According to r2SCAN meta-GGA, Mo2 O8 Pr1 Tl1 [P4/nnc, No. 126] has a mean Bader effective charge Q_B of Tl of 0.84 e, a mean Bader effective charge Q_B of Pr of 2.36 e, a mean Bader effective charge Q_B of Mo of 2.73 e and a mean Bader effective charge Q_B of O of -1.08 e.
At the r2SCAN+rVV10 level, tungsten(IV) telluride [Pmn2_1, No. 31] shows a mean Bader effective charge Q_B of W of 0.68 e and a mean Bader effective charge Q_B of Te of -0.34 e.